Simulation summary

tetragonal Al₄NAs₂Sb (space group I4̄) was studied in SevenNet-l3i5+D3(BJ) (machine-learned potential), where its bulk modulus equals 97 GPa. Within PET-MAD-S 1.6 (machine-learned potential), Al5N2As3 (space group R3m) is found to have a bulk modulus of 93 GPa. monoclinic ordered Sc₀.₅Al₀.₅N (space group C2/m) was studied in PET-OMAD-S (machine-learned potential), where its bulk modulus equals 180 GPa. BaCaAs2 (space group P-6m2) was studied in SevenNet-0 (machine-learned potential), where its bulk modulus equals 37 GPa. monoclinic PbAg₂SiS₂Se₂ (space group C2) was studied in PET-MAD-S 1.6 (machine-learned potential), where its bulk modulus equals 37 GPa. tetragonal In₃AgAs₂S₂ (space group P4̄m2) was studied in LDA, where its bulk modulus equals 63 GPa. Within PBEsol, NbNi2In (space group P4/mmm) is found to have a bulk modulus of 151 GPa. Within PET-OMat-S (machine-learned potential), rhombohedral AlRbSe₂ (space group R3̄m) is found to have a bulk modulus of 41 GPa. Within PBEsol, orthorhombic Al₂Mo₃Ti₃ (space group Pmm2) is found to have a bulk modulus of 170 GPa. Within PBEsol, cubic GaCa₃O (space group Pm3̄m) is found to have a bulk modulus of 55 GPa. Within PET-OMat-S (machine-learned potential), Zn2InAl3O8 (space group R-3m) is found to have a bulk modulus of 166 GPa. tetragonal Pd₂NbCd (space group P4/mmm) was studied in HSE06, where its bulk modulus equals 155 GPa.